{"compound": "Ag₄Cu₃", "space_group": "I4mm", "system": "(100) slab, 7.1 Å slab", "method": "r2SCAN", "calculated band gap [eV]": 0.00}